DFT results

Ba2Fe2OSe2F2 [I4/mmm] was studied in HSE06, where its computed direct band gap equals 3.17 eV.

Within r²SCAN+rVV10, Co4Sb9As3 [R-3] is found to have a formation energy of -0.2 eV per atom.

Cs2CeO3 [Cmc21] was studied in r2SCAN, where its formation energy equals -2.5 eV per atom.

Zn4TeS3 [P3m1] was studied in r2SCAN, where its volume equals 22 Å³/atom.

Within DD-RSH-CAM with spin-orbit coupling, TlScSe2 [R-3m] is found to have a computed E_gap of 1.0 eV.

Hydrogen in an interstitial position (H_i) in HgBeTe2 [I-42d] was studied in the study of a defect (r²SCAN, against HSE06's band edges), where its defect formation energy at mid-gap under the most favorable growth conditions equals 1.97 eV.

Cs2Ba4Sc20Hf2Ge6N17 [I4/mmm] was studied in PBEsol, where its density equals 5.19 g/cm3, its E_compound − E_competing phases equals 99 meV atom⁻¹ and its D(E_F) equals 0.17 per eV per atom.

Within r2SCAN, Na26ScNb7O32 [P1] is found to have a density of 3.73 g/cm3, an E_compound − E_competing phases of 35 meV atom⁻¹ and a crystal binding energy relative to isolated atoms of 4.89 eV per atom.

copper(II) fluoride [Pnnm] was studied in r²SCAN+rVV10, where its computed E_gap equals 0.8 eV.

The (10-10) face of GaSiCN [P3m1] was studied in r2SCAN (remark: may be polar), where its γ_surf equals 2.5 J m⁻².

Tl2Ca2Te3 [R-3m] was studied in r2SCAN, where its density equals 5.98 g/cm3, its E_compound − E_competing phases equals 19 meV atom⁻¹ and its crystal binding energy relative to isolated atoms equals 3.40 eV per atom.

Within r2SCAN, Rh4Sb3Te5 [R3] is found to have a net magnetization of 0.0 Bohr magnetons per atom.

Within r2SCAN, interstitial He in Sc3Nb2C4 [R-3m] is found to have a He–host binding energy for a single guest atom of -1.82 eV, a lattice volume expansion due to a single helium interstitial of 5.1 Å^3 and a change in the cell's net magnetic moment due to a single helium interstitial of 0.00 Bohr magnetons.

ScRh2Ga [Fm-3m] was studied in r2SCAN, where its volume equals 15 Å³/atom.

CsTbMnS3 [Cmcm] was studied in r²SCAN+rVV10, where its density equals 4.49 g/cm3 and its E_compound − E_competing phases equals -4 meV atom⁻¹.

The (010) face of CdSc4Hf(AsO4)6 [Imm2] was studied in r2SCAN, where its γ_surf equals 0.7 J m⁻².

The (110) face of Cd3ZnTe4 [I-42m] was studied in HSE06, as a correction to r²SCAN+rVV10, where its HSE06-calculated ionization energy (IE) equals 5.69 eV and its depth of the HSE06 conduction band edge below the vacuum level at the most stable surface equals 3.86 eV.

Within r²SCAN+rVV10, a neutral zinc vacancy (V_Zn) in Bi6Zn2Te4Se2S5 [P-3m1] (zinc chemical potential at its upper limit) is found to have an E_f of 3.0 eV.

Within HSE06+D3, Cs4Li3MgSbTe3 [P4/nmm] is found to have a volume of 32 Å³/atom.

Within r2SCAN, Ho3ScBe4Si4 [P-3m1] is found to have a volume of 17 Å³/atom.

Within the study of doping limits (r²SCAN+rVV10, against HSE06's band edges), LiTlZn2S4 [I-42m] is found to have a p-type Fermi level limit above E_v of 0.93 eV, an n-type Fermi-level pinning position below the conduction band edge of 0.77 eV and a lower of the n-type and p-type doping limits of 0.77 eV.

Within HSE06+D3, LuAlTe3 [R3m] is found to have a computed E_gap of 1.1 eV.

Dy3YN4 [P63/mmc] was studied in r2SCAN, where its compression modulus equals 141 GPa.

Al2Te2Se [C2221] was studied in HSE06, where its computed E_gap equals 2.5 eV.

TlBi23Al8O48 [P1] was studied in r²SCANh, where its computed E_gap equals 3.2 eV.

Within r²SCAN+rVV10, Ge5O(AsO4)6 [R-3] is found to have a formation energy of -1.5 eV per atom.

Within r²SCAN+rVV10, LiCuZn2Ga2Si6S6 [C2/m] is found to have a density of 3.31 g/cm3, an E_compound − E_competing phases of 40 meV atom⁻¹ and a crystal binding energy relative to isolated atoms of 4.07 eV per atom.

The (001) surface of NaNb8C6S4 [P2/m] was studied in r2SCAN, where its γ_surf equals 0.4 J m⁻².

Within r2SCAN, the (0001) face of scandium aluminate [R-3] (remark: on (0001), C next to Sc, H to O) is found to have an E_a(CH4* dissociation, r2SCAN) of 1.16 eV and a r2SCAN dissociative adsorption energy of CH4 (adjacent fragments) of 0.68 eV.

Within r²SCAN+rVV10, CuInSiS4 [I-4] is found to have a volume of 21 Å³/atom.

Within r2SCAN, Y3InAs3 [P4/nmm] is found to have a net magnetization of 0.0 Bohr magnetons per atom.

CdSc2SeS3 [R-3m] was studied in an optimally tuned hybrid with spin-orbit coupling, where its computed E_gap equals 2.2 eV.